1. HfCoPdSi2 (No. 67): PET-OMat-S (machine-learned potential) volume 14.6 Å³/atom
2. ordered MgGe0.5Si0.5O3 (No. 146): rigid-ion Morse (force field) shear modulus (Hill average) 88.35 GPa, Young's modulus (Hill average) 230.1 GPa, elastic constant C11 382.3 GPa, elastic constant C12 158.6 GPa, elastic constant C13 88.75 GPa, elastic constant C33 327.3 GPa